DFT results

Nb at the Zr position next to Hf at the Zr position in monoclinic zirconium(IV) oxide (charge -1, spin 1, about C1 symmetry, nucleus: O with 3 Zr at 2.14 to 2.22 Å and 1 Nb at 2.27 Å, 2.27 Å from the atom with the most spin) was studied in DD-PBE0 on HSE06 geometries, where its ¹⁷O isotropic hyperfine coupling constant equals 1.59 MHz, its ¹⁷O dipolar hyperfine coupling T (A∥ = a_iso + 2T) equals 1.02 MHz, its e²qQ/h for ¹⁷O equals -1.17 MHz and its net unpaired spin inside the atomic Voronoi polyhedron equals 0.046 electrons. A missing O atom next to Al at the Hf position in ferroelectric orthorhombic hafnium(IV) oxide (charge 0, spin 1/2, on the O site with 4 Hf at a mean 2.18 Å, about C1 symmetry, nucleus: O with 3 Hf at 2.04 to 2.15 Å, 5.09 Å from the atom with the most spin) was studied in DD-PBE0 on HSE06 geometries (remark: the electron may be partly the host's own), where its ¹⁷O isotropic hyperfine coupling constant equals -9.86 MHz, its ¹⁷O dipolar hyperfine coupling T (A∥ = a_iso + 2T) equals -1.77 MHz, its e²qQ/h for ¹⁷O equals 2.06 MHz and its net unpaired spin inside the atomic Voronoi polyhedron equals 0.012 electrons. Ag at the Al position in corundum (aluminum(III) oxide) (charge -1, spin 1/2, about C1 symmetry, nucleus: O with 3 Al at 1.79 to 1.92 Å and 1 Ag at 2.31 Å, 2.31 Å from the atom with the most spin) was studied in PBEsol on HSE06 geometries, where its ¹⁷O isotropic hyperfine coupling constant equals -3.79 MHz, its ¹⁷O dipolar hyperfine coupling T (A∥ = a_iso + 2T) equals -4.35 MHz, its e²qQ/h for ¹⁷O equals 2.56 MHz and its net unpaired spin inside the atomic Voronoi polyhedron equals 0.023 electrons. Within HSE, Ga on Hf's site next to W on Hf's site in HfZrO4 (Pc) (polar orthorhombic phase, Hf and Zr in alternate (001) planes, charge -2, spin 3/2, about C1 symmetry, nucleus: O with 1 Ga at 1.93 Å, 1 W at 2.10 Å and 1 Zr at 2.13 Å, 2.1 Å from the atom with the most spin) is found to have a ¹⁷O isotropic hyperfine coupling constant of 0.03 MHz, a ¹⁷O dipolar hyperfine coupling T (A∥ = a_iso + 2T) of 2.12 MHz, an e²qQ/h for ¹⁷O of 4.06 MHz, an EFG asymmetry parameter η of 0.81, a net unpaired spin inside the atomic Voronoi polyhedron of 0.103 electrons and a p contribution to the site's PAW-sphere spin magnetisation of 0.026 electrons.